First-principles data

* rhombohedral Cu2SnCl6 (No. 146), two-dimensional crystal, thickness 1 layer: r²SCAN+D3(BJ) ionization potential 6.1 eV
* monoclinic SnPtS3Se (No. 8): SevenNet-0+D3(BJ) (machine-learned potential) formation energy -0.5 eV/atom
* ScPt2Si (Cmcm), (010) surface, 9.8 Å film: PET-OMat-S (machine-learned potential) surface energy 1.7 J/m2
* tetragonal Sc4Ru3In (No. 123), Ti dopant on a Sc site (TiSc), 1 out of 16: r²SCAN+SOC density of states within about 0.4 eV of the Fermi level 0.495 states/eV per atom
* La2Zn6Ge3 (P-62m), (10-10) surface, 19.7 Å film: PBEsol density of states within about 0.2 eV of the Fermi level 0.276 states/eV per atom
* CaCu2As2 (P4/nmm), (100) surface, 6.2 Å film: HSEsol work function 4.6 eV
* trigonal FeCo4 (No. 164), (10-11) facet, 8.5 Å thick film: PBEsol magnetic moment 1.9 μB/atom
* Cr4SbSe8 (R-3m), neutral H interstitial, 26-atom cell: v2-sregTM density of states within about 0.4 eV of the Fermi level 0.320 states/eV per atom, spin polarisation near the Fermi level 82.58 %, net spin moment of the cell 23.05 μB, largest spin moment on one atom 3.150 μB